Calculated properties

| Formula | Method | Calculated energy gap [eV] |
|---|---|---|
| arsenopyrite-type RuSbS | DFT-PBE | 0.86 |